DD-RSH-CAM run on PdCsO₆Br [#149], lattice parameters set to CsPdO₆I values finished: calculated band gap = 4.43 eV
HSE06 run on Ge4I5Br3 [Cm] finished: calculated band gap = 2.58 eV
HISS run on TaNb₃AsBi₃ [#25], +1.2% [010] uniaxial strain finished: calculated band gap = 0.00 eV
r2SCAN run on TiZnLu₂O₆ [#148], lattice parameters set to La₂ZnTiO₆ values finished: calculated band gap = 3.46 eV
HSE06 run on Al2Si2TeS [P2/m] finished: calculated band gap = 1.65 eV
vdW-DF-cx run on Al₂RhRu₂Ti [#10] finished: calculated band gap = 0.00 eV
TASK run on AuFrS [#63] finished: calculated band gap = 3.10 eV
LDA run on ZrHfS₃Te [#8], (100) biaxial strain, ε = -0.75% finished: calculated band gap = 0.00 eV
r2SCAN+SOC run on SnPt₅ [#2] finished: calculated band gap = 0.00 eV
HISS+SOC run on CdPb₃Te₄ [#47], (001) biaxial strain, ε = +1% finished: calculated band gap = 0.00 eV
optB88-vdW run on Pb₃SnSSe₃ [#25] finished: calculated band gap = 0.00 eV
PBEsol run on PtCoRuV [#47] finished: calculated band gap = 0.00 eV
HSE06 run on AlHg₂AuS₄ [#121] finished: calculated band gap = 0.94 eV
r2SCAN run on PdKRbBr₄ [#47], shear strain of +2.25% between the [001] and [100] directions finished: calculated band gap = 1.50 eV
PBEsol+D3(BJ) run on NaKSe [#216] finished: calculated band gap = 2.27 eV
LDA run on RbO₂Cl [#63], (001) biaxial strain, ε = +1% finished: calculated band gap = 2.10 eV